We ran rev-vdW-DF2 on Pd2Ni4Zn5Cd (I4/mmm) (remark: doubtful: it includes the strain energy of another functional's geometry) and found that its energy of mixing from PdNi2Zn3 and PdNi2Cd3 in the P4/mmm structure is 20.57 meV/atom.